Computed values

Zn5Ga2Al12 (Immm)
functional: r2SCAN
formation energy from the elements: 0.07 eV/atom

BaCu2Si (Pmmn)
functional: r2SCAN
formation energy from the elements: -0.29 eV/atom

CaIrIn (Pnma)
functional: r2SCAN
formation energy from the elements: -0.53 eV/atom

KAg2NiCl8 (P-1)
functional: r²SCAN+U+rVV10
formation energy from the elements: -0.81 eV/atom

Ca2InSbN (P4/mmm)
functional: r2SCAN
formation energy from the elements: -0.84 eV/atom

PuAl2Si2 (Imma)
functional: r2SCAN
formation energy from the elements: -0.37 eV/atom

monoclinic RbH2PO4 (P21/m)
functional: r2SCAN
formation energy from the elements: -1.95 eV/atom
experiment: RbH2PO4 (I-42d): formation enthalpy = -1569.7 kJ/mol (298 K)

Cu2AlS3 (Imm2)
functional: r2SCAN
formation energy from the elements: -0.75 eV/atom

BaSr2H6 (Immm)
functional: r2SCAN
formation energy from the elements: -0.61 eV/atom

BaNpMoO6 (P312)
functional: r2SCAN
formation energy from the elements: -2.88 eV/atom

ordered Hg0.5Zn0.5S (Pmc21)
functional: r2SCAN
formation energy from the elements: -0.58 eV/atom

Sr2Au2Bi3 (C2/m)
functional: r²SCAN+rVV10
formation energy from the elements: -0.60 eV/atom

Y2Rh4Ge3Sb (P-4m2)
functional: r2SCAN
formation energy from the elements: -0.86 eV/atom

Sr3PdGa2 (Pnma)
functional: r2SCAN
formation energy from the elements: -0.50 eV/atom

Cu6Zn6In (Immm)
functional: r2SCAN
formation energy from the elements: -0.06 eV/atom

Sc3Ni7Zn2 (R-3m)
functional: r2SCAN
formation energy from the elements: -0.43 eV/atom